| crystal | symmetry | case | functional | remark | net spin magnetisation per cell [μ_B] | maximum local spin moment [μ_B] |
|---|---|---|---|---|---|---|
| Sn2BiTaO6 | R3 | substitutional Ga impurity at the Sn site (Ga_Sn) (site 2 of 2), 1 out of 8 | DFT-PBEsol | - | 1 | 0.710 |
| InGa5AlAs7 | R3m | neutral Ga vacancy (site 2 of 5), 42-atom cell | DFT-r2SCAN | doubtful: the moment doesn't fit the electron count, so bands are partly filled on this k-mesh | 1.424 | 0.208 |
| Mg6MnFeO8 | P4/mmm | substitutional N impurity at the O site (N_O) (next to 6 Mg), 1 out of 16 | HISS | - | 1 | 4.373 |
| InGaAlN3 | P63mc | Ti substituting for In, 1 in 8 | r2SCAN+rVV10 | doubtful | 0.125 | 0.079 |
| cubic barium zirconate | Pm-3m | substitutional Cr impurity at the Zr site (Cr_Zr), 25% Cr substitution | mTASK | - | 2 | 2.496 |
| BaSrZnWO6 | F-43m | neutral Ba vacancy (V_Ba), 40 atoms per supercell | TM | - | 1.998 | 0.096 |
| MgP2 | Cmce | substitutional Pb impurity at the P site (Pb_P) (3-fold site), 1 out of 48 | optB86b-vdW | doubtful: the moment doesn't fit the electron count, so bands are partly filled on this k-mesh | 0.568 | 0.182 |
| Na2Mn3Cl8 | R-3m | substitutional Se impurity at the Cl site (Se_Cl) (3-fold site), 1 out of 16 | DFT-PBEsol | - | 29 | 4.321 |